Calculated properties

cubic Y2O3 [Ia-3], interstitial C; DD-RSH-CAM (remark: a lower state may be missing; this method missed its lab check); highest stable charge: 4 e; lowest stable charge: -2 e
ordered inverse spinel SnZn$_{2}$O$_{4}$ [P4$_{1}$22], substitutional calcium impurity at the tin site; DD-RSH-CAM (remark: the carriers may be the host's own; a charge may not be stable); highest stable charge: 2 e
MgO, zinc at an interstitial site; DD-RSH-CAM (remark: a further charge may be stable; a lower state may be missing; this method missed its lab check); highest stable charge: 2 e; lowest stable charge: 0.00 e
monoclinic ordered In$_{0.125}$Al$_{0.875}$N [Cm], substitutional erbium impurity at the aluminum site, ordered alloy, Wyckoff position 2a, coordinated by 4 N at an average distance of 1.91 Å; r²SCAN with HSE06 band edges (remark: a further charge may be stable); highest stable charge: 1 e; lowest stable charge: 0.00 e